Calculations on the gas-phase dissociative ionization e⁻ + Ge(OH)(dmap) → Ge(OH)⁺ + dmap + 2 e⁻ (dmap: 1-dimethylamino-2-propoxo) with r2SCAN-D4//ωB97X-D3(BJ) (remark: not checked against measurements) yield a thermodynamic threshold (T = 0 K) of 11.11 eV.
With r2SCAN-D4//ωB97X-D3(BJ), we obtain for the gas-phase dissociative ionization e⁻ + MnMe(CO) → Mn(CO) + CH3⁺ + 2 e⁻ (remark: not checked against measurements; a structure keeps a stray imaginary mode; a ligand is only loosely held, with no true bond) a thermodynamic threshold (T = 0 K) of 12.98 eV.
With r2SCAN-D4//ωB97X-D3(BJ), we obtain for the gas-phase dissociative electron attachment e⁻ + InH2(NHMe) → InH(NHMe) + H⁻ (remark: not checked against measurements) a thermodynamic threshold (T = 0 K) of 2.26 eV.
Calculations on the gas-phase dissociative electron attachment e⁻ + GeBrI3 → GeBrI2⁻ + I with PBE0-D3(BJ)//ωB97X-D3(BJ) (remark: not checked against measurements) yield a thermodynamic threshold (T = 0 K) of -1.37 eV.
With PBE0-D3(BJ)//ωB97X-D3(BJ), we obtain for the gas-phase dissociative electron attachment e⁻ + MnI(CO) → Mn(CO) + I⁻ (remark: not checked against measurements; a ligand is only loosely held, with no true bond) a thermodynamic threshold (T = 0 K) of 0.30 eV.
With r2SCAN-D4//ωB97X-D3(BJ), we obtain for the gas-phase dissociative ionization e⁻ + MgEt(NH2) → MgEt⁺ + NH2 + 2 e⁻ (remark: not checked against measurements) a thermodynamic threshold (T = 0 K) of 9.86 eV.
With ωB97M-V//ωB97X-D3(BJ), we obtain for the gas-phase dissociative electron attachment e⁻ + butyrolactone → C4H5O2 (SMILES O=C1[CH]CCO1) + H⁻ (parent molecule: γ-butyrolactone) (remark: not checked against measurements) a thermodynamic threshold (T = 0 K) of 3.25 eV.
With B2GP-PLYP-D3(BJ)//ωB97X-D3(BJ), we obtain for the gas-phase ion-pair formation e⁻ + SnMe3(NC4H8) → SnMe2(NC4H8)⁺ + CH3⁻ + e⁻ (ligand: pyrrolidino) (remark: not checked against measurements) a thermodynamic threshold (T = 0 K) of 8.65 eV.
Calculations on the loss of Br⁻ from PF2Br on gas-phase electron attachment to leave neutral PF2 with PBE0-D3(BJ)//ωB97X-D3(BJ) (remark: not checked against measurements) yield a thermodynamic threshold (T = 0 K) of -0.29 eV.
Calculations on the gas-phase dissociative electron attachment e⁻ + W(NtBu)2(NMe2)2 → W(NtBu)2(NMe2)⁻ + NMe2 with r2SCAN-D4//ωB97X-D3(BJ) (remark: not checked against measurements) yield a thermodynamic threshold (T = 0 K) of 2.45 eV.
With r2SCAN-D4//ωB97X-D3(BJ), we obtain for the gas-phase dissociative ionization e⁻ + Nb(NtBu)F → NbF⁺ + NtBu + 2 e⁻ (remark: not checked against measurements) a thermodynamic threshold (T = 0 K) of 12.65 eV.
Calculations on the loss of H⁻ from SiH2ClI on gas-phase electron attachment to leave neutral SiHClI with CCSD(T)//ωB97X-D3(BJ) (remark: not checked against measurements) yield a thermodynamic threshold (T = 0 K) of 3.08 eV.